* monoclinic zirconia (P2₁/c, No. 14), La dopant on a Zr site paired with a N dopant on an O site (La_Zr–N_O), charge +3, spin 1/2, on the O site with 3 Zr at a mean 2.09 Å, about C1 symmetry, nucleus: Zr with 7 O at 2.04 to 2.44 Å, 3.41 Å from the atom with the most spin: DFT-HSE06 CQ(⁹¹Zr) -43.0 MHz, asymmetry of the EFG tensor 0.70, Voronoi spin population of the atom 0.008 electrons, atomic s spin population ρs (PAW sphere) 0.001 electrons, p contribution to the site's PAW-sphere spin magnetisation 0.001 electrons, d-projected spin magnetization within the atom's PAW sphere 0.004 electrons